Calculated properties

Task: estimate the r2SCAN+rVV10 on rev-vdW-DF2 geometries result for an ordered monolayer of the phosphonic acid C2H7O3P (R-PO(OH)2 → RPO3H* + H*, R = ethyl, H* on a surface anion) on bare (10-10) surface of GaN (remark: this kind of calculation missed its lab check; at one density or more, protons moved, so the layer isn't quite the equation's product).
Answer: packing density with the lowest energy per molecule (out of 2.43, 3.04 and 4.06) 3.04 molecules/nm²